Formula, Symmetry, Theory, Result
FrTlCl3, #225, r2SCAN+rVV10, mean Bader basin volume (Fr) 46.0 Å³; mean Bader basin volume (Tl) 22.3 Å³; mean Bader basin volume (Cl) 33.7 Å³
Cs2Rb2RhO4, C2/m, r²SCAN, mean Bader basin volume (Cs) 34.0 Å³; mean Bader basin volume (Rb) 25.5 Å³; mean Bader basin volume (Rh) 17.2 Å³; mean Bader basin volume (O) 16.7 Å³
Fe2NbTe3, #11, r2SCAN+rVV10, mean Bader basin volume (Fe) 13.1 Å³; mean Bader basin volume (Nb) 15.2 Å³; mean Bader basin volume (Te) 34.4 Å³
Ti12PtSn3, #47, r²SCAN, mean Bader basin volume (Ti) 13.8 Å³; mean Bader basin volume (Pt) 28.9 Å³; mean Bader basin volume (Sn) 28.2 Å³
CaIrGe, #129, r²SCAN, mean Bader basin volume (Ca) 14.7 Å³; mean Bader basin volume (Ir) 21.1 Å³; mean Bader basin volume (Ge) 24.9 Å³
Y3MgC4, #71, r²SCAN, mean Bader basin volume (Y) 15.1 Å³; mean Bader basin volume (Mg) 5.9 Å³; mean Bader basin volume (C) 15.8 Å³
Ca4Ga2Ge5, #10, r²SCAN, mean Bader basin volume (Ca) 14.7 Å³; mean Bader basin volume (Ga) 24.4 Å³; mean Bader basin volume (Ge) 29.1 Å³
MgTiPd2Al2, P-3m1, r²SCAN, mean Bader basin volume (Mg) 5.6 Å³; mean Bader basin volume (Ti) 11.5 Å³; mean Bader basin volume (Pd) 28.6 Å³; mean Bader basin volume (Al) 10.5 Å³
Tl4AtBr3, #65, r2SCAN+rVV10, mean Bader basin volume (Tl) 33.3 Å³; mean Bader basin volume (At) 51.6 Å³; mean Bader basin volume (Br) 39.6 Å³
Y2Ni4GeP3, #99, r²SCAN, mean Bader basin volume (Y) 14.1 Å³; mean Bader basin volume (Ni) 12.0 Å³; mean Bader basin volume (Ge) 17.1 Å³; mean Bader basin volume (P) 16.8 Å³
Tl3In2Br6, #12, r2SCAN+rVV10, mean Bader basin volume (Tl) 32.9 Å³; mean Bader basin volume (In) 23.0 Å³; mean Bader basin volume (Br) 35.4 Å³
YMg5, P-62m, r²SCAN, mean Bader basin volume (Y) 24.8 Å³; mean Bader basin volume (Mg) 23.6 Å³